Simulation summary

a-InGaZnO4 (low density, 5.24 g/cc), O atom (bonded to 2 In and 1 Ga at 1.84 to 2.11 Å), defect-free, quenched sample 5 by LAK on r2SCAN geometries (remark: such values missed their lab check; a learned potential made the glass) -> ¹⁷O quadrupole coupling constant (C_Q) 4.56 MHz